gas-phase reaction HfCl4 + H2S → HfCl3(SH) + HCl | PBE0-D3(BJ) (remark: not checked against measurements) | ΔH_rxn at 298 K: 62.6 kJ/mol | ΔrS(298 K, 1 bar): 19 J/(mol K)
gas-phase reaction Si(CH3)2(N(CH3)2)2 + B(OH)(OSiH3)2 → Si(CH3)2(N(CH3)2)(OB(OSiH3)2) + HN(CH3)2, second reactant: a molecular model of boron's hydroxyl; surface modeled: silica | PW6B95-D3(BJ)//ωB97X-D3(BJ) (remark: not checked against measurements) | Δ_rH(298 K): -60.7 kJ/mol
the gas-phase ligand exchange WH2Cp2 + AlCl3 → WHCp2Cl + AlHCl2 | PBE0-D3(BJ)//ωB97X-D3(BJ) (remark: not checked against measurements) | Δ_rH(298 K): 79.7 kJ/mol
the gas-phase reaction Ga(vinyl)3 → GaH(vinyl)2 + C2H2 | ωB97M(2)//PBE0-D3(BJ) (remark: not checked against measurements) | ΔH_rxn at 298 K: 165.4 kJ/mol
gas-phase formation of GeH₃Cl and H₂ from GeH₄ and HCl by protonolysis | r2SCAN-D4//ωB97X-D3(BJ) | Δ_rH(298 K): -57.1 kJ/mol
gas-phase reaction Ru(C2H5)Cp(CO)2 + Si(OH)(OSiH3)3 → RuCp(OH)(CO)2 + Si(OSiH3)3(CH2CH3), second reactant: a molecular model of a lone silanol; surface modeled: silica | r2SCAN-D4//ωB97X-D3(BJ) (remark: not checked against measurements) | Δ_rH(298 K): 127.9 kJ/mol
gas-phase reaction Ta(nPr)F4 → TaHF4 + propene | ωB97M-V//PBE0-D3(BJ) (remark: not checked against measurements) | ΔH_rxn at 298 K: 129.3 kJ/mol | reaction Gibbs free energy at 298 K and 1 bar: 81 kJ/mol | reaction Gibbs free energy at 500 K and 1 bar: 46 kJ/mol | reaction Gibbs free energy at 700 K and 1 bar: 12 kJ/mol
gas-phase reaction SeH(SiMe3) → Se + SiHMe3 | ωB97M-V//PBE0-D3(BJ) (remark: not checked against measurements) | ΔH_rxn at 298 K: 258.8 kJ/mol | reaction Gibbs free energy at 298 K and 1 bar: 226 kJ/mol | reaction Gibbs free energy at 500 K and 1 bar: 204 kJ/mol | reaction Gibbs free energy at 700 K and 1 bar: 182 kJ/mol
gas-phase reaction HMe-amd → CH3NC(CH3)NH + CH3, HMe-amd: N,N'-dimethylacetamidine | CCSD(T)//PBE0-D3(BJ) (remark: not checked against measurements) | Δ_rH(298 K): 325.4 kJ/mol
addition reaction MoO₂F₂ + CH₄ → Mo(CH₃O)(OH)F₂ in the gas phase | PBE0-D3(BJ)//ωB97X-D3(BJ) (remark: not checked against measurements) | Δ_rH(298 K): 139.1 kJ/mol
gas-phase addition Nb((CH3)3CN)(N(CH3)2)3 + H2 → NbH((CH3)3CNH)(N(CH3)2)3 | PBE0-D3(BJ)//ωB97X-D3(BJ) (remark: not checked against measurements) | Δ_rH(298 K): 26.0 kJ/mol
gas-phase reaction SiH3(nPr) → SiH4 + propene | PBE0-D3(BJ) (remark: not checked against measurements) | ΔH_rxn at 298 K: 123.8 kJ/mol | ΔrS(298 K, 1 bar): 141 J/(mol K)
gas-phase reaction AsH2(NiPr2) → AsH + HNiPr2 | ωB97M-V//PBE0-D3(BJ) (remark: not checked against measurements) | ΔH_rxn at 298 K: 108.7 kJ/mol | reaction Gibbs free energy at 298 K and 1 bar: 61 kJ/mol | reaction Gibbs free energy at 500 K and 1 bar: 28 kJ/mol | reaction Gibbs free energy at 700 K and 1 bar: -3 kJ/mol
gas-phase ligand-exchange reaction TaF₅ + SiH₂Cl₂ → TaClF₄ + SiH₂ClF | PW6B95-D3(BJ)//ωB97X-D3(BJ) (remark: not checked against measurements) | Δ_rH(298 K): -15.8 kJ/mol
the gas-phase ligand exchange GaF3 + AlCl3 → GaClF2 + AlCl2F | CCSD(T)//ωB97X-D3(BJ) (remark: not checked against measurements) | Δ_rH(298 K): -60.2 kJ/mol
gas-phase reaction of TiI₄ with (CH₃)₃CNH₂ to form Ti((CH₃)₃CNH)I3 by proton transfer and HI elimination | ωB97M-V//ωB97X-D3(BJ) (remark: this method missed its lab check on transition metals' reaction enthalpies) | Δ_rH(298 K): 17.0 kJ/mol | Gibbs free energy change for the reaction at 100 °C and 1 bar: 18.5 kJ/mol | Gibbs free energy change for the reaction at 200 °C and 1 bar: 19.2 kJ/mol | Gibbs free energy change for the reaction at 300 °C and 1 bar: 19.8 kJ/mol | Gibbs free energy change for the reaction at 400 °C and 1 bar: 20.3 kJ/mol
gas-phase abstraction Ru(EtCp)(dmpd) + CH3 → Ru(cyclo[C(CHCH3)CHCHCHCH])(dmpd) + CH4, dmpd: 2,4-dimethylpentadienyl | r2SCAN-D4//ωB97X-D3(BJ) (remark: the same calculation in ωB97M-V missed its lab check on transition metals' reaction enthalpies) | Δ_rH(298 K): -69.1 kJ/mol
homogeneous gas-phase silylation step TiF₄ + SiHCl₃ → Ti(SiCl₃)F₃ + HF | CCSD(T)//ωB97X-D3(BJ) (remark: not checked against measurements) | Δ_rH(298 K): 190.6 kJ/mol
the gas-phase silylation SiH2Cl2 + SiH4 → SiH3SiHCl2 + H2 | PW6B95-D3(BJ)//ωB97X-D3(BJ) (remark: not checked against measurements) | Δ_rH(298 K): 10.7 kJ/mol
gas-phase silylation Ir(acac)(cod) + Si2H6 → Ir(SiH3)(cod) + SiH3OC(CH3)(CHC(CH3)(O)), acac: acetylacetonate, cod: 1,5-cyclooctadiene | r2SCAN-D4//ωB97X-D3(BJ) (remark: not checked against measurements) | Δ_rH(298 K): 130.1 kJ/mol
the gas-phase reaction HCl + cyclo[OSiH2OSiH2] → HOSiH2OSiH2Cl, second reactant: a molecular model of a siloxane ring of two Si; surface modeled: silica | PBE0-D3(BJ)//ωB97X-D3(BJ) (remark: not checked against measurements) | Δ_rH(298 K): -123.6 kJ/mol
homogeneous gas-phase silylation step AlH(CH₃)₂ + SiHCl₃ → Al(SiCl₃)(CH₃)₂ + H₂ | PBE0-D3(BJ)//ωB97X-D3(BJ) (remark: not checked against measurements) | Δ_rH(298 K): -12.5 kJ/mol
the gas-phase abstraction Al(CH3)3 + Cl → Al(CH2)(CH3)2 + HCl | ωB97M-V//ωB97X-D3(BJ) | Δ_rH(298 K): -20.6 kJ/mol | Gibbs free energy change for the reaction at 100 °C and 1 bar: -32.2 kJ/mol | Gibbs free energy change for the reaction at 200 °C and 1 bar: -35.9 kJ/mol | Gibbs free energy change for the reaction at 300 °C and 1 bar: -39.7 kJ/mol | Gibbs free energy change for the reaction at 400 °C and 1 bar: -43.5 kJ/mol
the gas-phase reaction Ir(MeCp)(cod) → IrH(cod) + cyclo[C(CH2)CHCHCHCH], cod: 1,5-cyclooctadiene | RPBE//PBE0-D3(BJ) (remark: not checked against measurements) | Δ_rH(298 K): 263.0 kJ/mol